Computed values

| crystal | functional | energy referenced to the starting point [eV] |
|---|---|---|
| Si: silicon with 1 C and 3 O added, and 1 Si removed, structure 8a2c15 | PBEsol | -0.15 |